Calculations on rhombohedral Pt3Cu4 in R3m (at 1.5 GPa) with TPSS yield a DOS near E_F (about ±0.2 eV) of 0.489 states/eV per atom. Calculations on trigonal Fe6N in P-31m with DFT-PBEsol yield a DOS near E_F (about ±0.2 eV) of 1.018 states/eV per atom, a spin polarization around the Fermi energy of -24.63 % and a largest single-site spin moment (m_max) of 1.945 μ_B. With rev-vdW-DF2, we obtain for TaTiPtSe6 in Cm (at 0.5 GPa) (remark: doubtful: this method may have relaxed the cell to another structure than the given one) a DOS near E_F (about ±0.2 eV) of 0.516 states/eV per atom. With DFT-HSE06, we obtain for Pb2Hg2S3Te in Pmmm a DOS near E_F (about ±0.2 eV) of 0.154 states/eV per atom. Calculations on tetragonal TiTa2Mo5 in I4/mmm (-1.6% uniaxial deformation along [110]) with DFT (LDA) yield a DOS near E_F (about ±0.2 eV) of 0.763 states/eV per atom. With DFT-HSE06, we obtain for monoclinic Ti2WCo3AlGe2 in Pm a DOS near E_F (about ±0.2 eV) of 0.276 states/eV per atom, a spin polarization around the Fermi energy of 8.68 % and a largest single-site spin moment (m_max) of 1.695 μ_B. With DFT-r2SCAN, we obtain for tetragonal VFe2Ni5 in I4/mmm (remark: doubtful) a DOS near E_F (about ±0.2 eV) of 0.550 states/eV per atom, a spin polarization around the Fermi energy of -69.55 %, a Hill shear modulus of 102.0 GPa, a polycrystalline Young's modulus (Hill) of 260.7 GPa, an elastic constant C11 of 380.3 GPa and an elastic constant C12 of 56.23 GPa. Calculations on zeta-V4C3 with OFR2 yield a DOS near E_F (about ±0.2 eV) of 0.476 states/eV per atom. With vdW-DF-cx, we obtain for tetragonal Ti3Ni2Al in P4/mmm a DOS near E_F (about ±0.2 eV) of 1.108 states/eV per atom. With AM05, we obtain for trigonal dizirconium carbide in P-3m1 a DOS near E_F (about ±0.2 eV) of 0.702 states/eV per atom and an average band velocity magnitude at E_F of 2.878 10⁵ m/s. With DFT-HSE06, we obtain for tetragonal ordered TiIn0.8Ga0.2 in P4/mmm a DOS near E_F (about ±0.2 eV) of 0.400 states/eV per atom. Calculations on LaGd5IrSe2 in Amm2 with BEEF-vdW yield a DOS near E_F (about ±0.2 eV) of 1.211 states/eV per atom, a spin polarization around the Fermi energy of -33.02 % and a largest single-site spin moment (m_max) of 6.884 μ_B. With DFT-r2SCAN, we obtain for W4Ir2PtAg in Pmm2 a DOS near E_F (about ±0.2 eV) of 0.498 states/eV per atom. With MS-B86bl, we obtain for cubic americium phosphide in Fm-3m a DOS near E_F (about ±0.2 eV) of 1.710 states/eV per atom, an average band velocity magnitude at E_F of 1.482 10⁵ m/s, a spin polarization around the Fermi energy of 99.97 % and a largest single-site spin moment (m_max) of 6.123 μ_B. Calculations on hexagonal Ti3Ru2In3 in P-62m with WC yield a DOS near E_F (about ±0.2 eV) of 0.785 states/eV per atom. Calculations on monoclinic VRe in P21/m (+4.5% shear deformation between [010] and [100]) with WC yield a DOS near E_F (about ±0.2 eV) of 0.614 states/eV per atom and an average band velocity magnitude at E_F of 5.146 10⁵ m/s. Calculations on trigonal V2Re7 in P-3m1 (ε_biax = -1.6% in the (0001) plane) with r2SCAN+SOC yield a DOS near E_F (about ±0.2 eV) of 0.722 states/eV per atom, an E_strained − E_unstrained of 15.14 meV per atom and a half-trace of the in-plane stress tensor (compression negative) of -10.58 GPa. Calculations on tetragonal ordered SnCdS1.5Te0.5 in P4mm with DFT-r2SCAN yield a DOS near E_F (about ±0.2 eV) of 0.064 states/eV per atom. Calculations on hexagonal CrPt3 in P63/mmc with WC yield a DOS near E_F (about ±0.2 eV) of 1.385 states/eV per atom, a spin polarization around the Fermi energy of 60.59 % and a largest single-site spin moment (m_max) of 2.268 μ_B. In the lab, CrPt3 (Pm-3m) shows an ordered moment of 2.22 μB (for Cr, 300 K, ordered alloy). Calculations on Mn3CuAl4 in Pmmm (+2.4% biaxial strain in the (001) plane, other dimensions held) with DFT-r2SCAN yield a DOS near E_F (about ±0.2 eV) of 0.523 states/eV per atom, a spin polarization around the Fermi energy of -36.09 % and a largest single-site spin moment (m_max) of 3.029 μ_B. Calculations on rock salt neptunium monophosphide with DFT-HSE06 yield a DOS near E_F (about ±0.2 eV) of 0.610 states/eV per atom, a spin polarization around the Fermi energy of 61.39 % and a largest single-site spin moment (m_max) of 3.293 μ_B. In the lab, it shows an ordered moment of 1.8 μB (NaCl type, for Np, smaller of two moments in 3+3- structure). With DFT-PBEsol, we obtain for tetragonal CrSeO6 in P4/mmm a DOS near E_F (about ±0.2 eV) of 0.513 states/eV per atom. Calculations on tetragonal Nb3Au2 in I4/mmm with DFT-HSE06 yield a DOS near E_F (about ±0.2 eV) of 0.490 states/eV per atom. Calculations on Ag7Al in P-1 with MS-B86bl yield a DOS near E_F (about ±0.2 eV) of 0.273 states/eV per atom. With DFT-HSE06, we obtain for HfTa2CrC4 in C2/m a DOS near E_F (about ±0.2 eV) of 0.153 states/eV per atom, a spin polarization around the Fermi energy of -31.62 % and a largest single-site spin moment (m_max) of 2.594 μ_B. With DFT-r2SCAN, we obtain for tetragonal SrFeHgGa2 in P4/mmm (remark: not the ground state; doubtful) a DOS near E_F (about ±0.2 eV) of 0.362 states/eV per atom. With LAK, we obtain for monoclinic La2Mo2C3 in C2/m (ε_biax = +1.5% in the (100) plane) (remark: doubtful: the average over energy may be far from the value at the Fermi level itself, and can even change the other way) a DOS near E_F (about ±0.2 eV) of 0.378 states/eV per atom. With PBEsol+SOC, we obtain for UPt in Cmcm (+3.6% biaxial strain in the (001) plane) (remark: doubtful) a DOS near E_F (about ±0.2 eV) of 2.431 states/eV per atom and a magnitude of the largest atomic orbital magnetic moment of 0.534 μ_B. Calculations on trigonal CoNiCu in P3m1 with DFT-PBEsol yield a DOS near E_F (about ±0.2 eV) of 1.059 states/eV per atom, an average band velocity magnitude at E_F of 3.004 10⁵ m/s, a spin polarization around the Fermi energy of -67.24 % and a largest single-site spin moment (m_max) of 1.570 μ_B. With DFT-PBEsol, we obtain for monoclinic TiCo2 in C2/m a DOS near E_F (about ±0.2 eV) of 1.053 states/eV per atom, a spin polarization around the Fermi energy of -0.56 %, a Hill shear modulus of 89.07 GPa, a polycrystalline Young's modulus (Hill) of 234.4 GPa, a Hill-averaged Poisson ratio of 0.316 and a speed of sound (longitudinal, polycrystalline) of 6.447 km s⁻¹. Calculations on hexagonal Ti2AlO in P63/mmc with WC yield a DOS near E_F (about ±0.2 eV) of 0.612 states/eV per atom. With DFT-PBEsol, we obtain for cubic Nb6FeRu in Pm-3 a DOS near E_F (about ±0.2 eV) of 0.769 states/eV per atom, a Hill shear modulus of 77.23 GPa, a polycrystalline Young's modulus (Hill) of 207.2 GPa, an elastic constant C11 of 388.1 GPa, an elastic constant C12 of 133.4 GPa and an elastic constant C44 of 54.59 GPa.